DFT results

## 3C-silicon carbide (space group F4̄3m), zinc-for-silicon substitution, 1×10^20 uncharged defects per cm³, each with 2 unpaired electrons
HSE06 (partly with r2SCAN force constants) + T-matrix and Boltzmann transport results
remark: the same calculation in r2SCAN missed its lab check; leaves out scattering by the defect's spin or reorientation; may not be converged in the phonon mesh; rough, as its spin state depends on the k-points
lattice contribution to thermal conductivity at 300 K including boundary scattering with Lb = 20 nm: 29.8 W m-1 K-1
lattice contribution to thermal conductivity at 300 K including boundary scattering with Lb = 100 nm: 62.0 W m-1 K-1
lattice contribution to thermal conductivity at 300 K including boundary scattering with Lb = 1000 nm: 94.7 W m-1 K-1

## fluorinated rutile-type SnO₂(110) bearing 4.7 terminal and 4.7 bridging F per nm², following O-to-F exchange of 2.3 O/nm² (2 F per O), removal of one surface atom as SnF4(g), 1.29 nm² slab cell
r2SCAN+rVV10 results
remark: not checked against measurements; a rebuilt layer, which a real surface needn't reach; an upper bound; sensitive to the slab's thickness
removal energy at the easiest site found, with any ligands taken from the surface: 2.41 eV

## the gas-phase silylation MoO2Cl2 + SiH4 → MoO2(SiH3)Cl + HCl
PBE0-D3(BJ)//ωB97X-D3(BJ) results
remark: not checked against measurements
enthalpy of activation at 298 K (singlet pathway, from separated reactants): 145.5 kJ/mol

## surface step AlH₂(N(CH₃)₂)* → AlH₂* + N(CH₃)₂* on the Al/Rh-terminated RhAl(110) surface
optB88-vdW//rev-vdW-DF2 results
remark: this method puts whole depositions too far uphill
reaction energy at infinite separation of the adsorbed species: 0.65 eV

## isolated neutral B–Fe diatomic system, lowest-lying electronic state obtained
scalar-relativistic r2SCAN results
excitation energy from the lowest to the next electron configuration found at 0.1 Å: 0.94 eV
excitation energy from the lowest to the next electron configuration found at 0.125 Å: 0.80 eV
excitation energy from the lowest to the next electron configuration found at 0.15 Å: 0.73 eV
excitation energy from the lowest to the next electron configuration found at 0.2 Å: 0.72 eV
excitation energy from the lowest to the next electron configuration found at 0.25 Å: 0.83 eV
excitation energy from the lowest to the next electron configuration found at 0.3 Å: 0.94 eV

## gas-phase dissociation Ga(tBu)⁺ → Ga⁺ + tBu
ωB97M-V//ωB97X-D3(BJ) results
remark: not checked against measurements
reaction energy for dissociation at 0 K: 1.25 eV

## β-Ga2O3 (space group C2/m), Nb on Ga's site, octahedral Ga site, charge +2, no free-carrier scattering, 1e20 defects/cm³, averaged over directions
PBEsol (partly with r2SCAN force constants) + T-matrix and Boltzmann transport results
remark: the same calculation in r2SCAN missed its lab check on dopants that give free carriers; the defect's scattering is probably a little low
lattice contribution to thermal conductivity at 300 K including boundary scattering with Lb = 20 nm: 4.94 W m-1 K-1
lattice contribution to thermal conductivity at 300 K including boundary scattering with Lb = 100 nm: 7.56 W m-1 K-1
lattice contribution to thermal conductivity at 300 K including boundary scattering with Lb = 1000 nm: 11.2 W m-1 K-1

## *CHCHCHC + *O → *CCHCHC + *OH on Ir(111)
harmonic transition-state theory on RPBE//rev-vdW-DF2 results
log10 of the forward rate constant in s⁻¹ at 200 °C, per site at unit coverages: -1.0
log10 of the forward rate constant in s⁻¹ at 300 °C, per site at unit coverages: 1.5
log10 of the forward rate constant in s⁻¹ at 400 °C, per site at unit coverages: 3.3
log10 of the reverse rate coefficient in s⁻¹ per surface site at 300 °C, for unit coverages of the reacting species: 0.9

## LiLaBi2 (space group P4/nmm), r2SCAN structure
LAK + Boltzmann transport with a constant mean free path results
remark: not checked against measurements; without dispersion, so weakly bound layers or chains may lie too far apart
orbital contribution to the transverse MR ratio (3-axis avg., B·λ = 100 T·nm): 2.6 %
orbital contribution to the transverse MR ratio (3-axis avg., B·λ = 1000 T·nm): 68 %
orbital magnetoresistance with field parallel to current (average of three axes, B times mean free path = 100 T nm): 1.5 %
orbital magnetoresistance with field parallel to current (average of three axes, B times mean free path = 1000 T nm): 26 %

## cyclo-CH₂CH₂CH₂CH₂CH₂ adsorbed on Ru(101̄5)
optB88-vdW//rev-vdW-DF2 results
remark: the same calculation in rev-vdW-DF2 missed its lab check on binding energies
harmonic Gibbs free energy of adsorption at 10 Pa and 200 °C: 0.41 eV
harmonic Gibbs free energy of adsorption at 10 Pa and 300 °C: 0.66 eV
harmonic Gibbs free energy of adsorption at 10 Pa and 400 °C: 0.91 eV

## PtAl2 (space group Fm-3m), (100) surface, fluorite-type structure, 17.7 Å slab, with a stepped cut in a cell of 4.17 × 8.34 Å, on one of the slab's two faces, for the Al atom 2.27 Å below the outermost atom
r2SCAN results
net Bader charge: 1.84 e
minimum Al-Pt distance: 2.661 Å

## dissociation of adsorbed B2 into 2 B adatoms on the Si-terminated TaSi₂(101̄2) surface
harmonic transition-state theory on optB88-vdW//rev-vdW-DF2 results
remark: the same calculation in rev-vdW-DF2 missed its lab check on barriers; the surface itself rearranges; a lower path, on which other bonds change too, may exist
log10 of the forward rate constant in s⁻¹ at 200 °C: 3.2
log10 of the forward rate constant in s⁻¹ at 300 °C: 4.9
log10 of the forward rate constant in s⁻¹ at 400 °C: 6.1
log10 of the reverse rate coefficient in s⁻¹ per surface site at 300 °C, for unit coverages of the reacting species: 2.0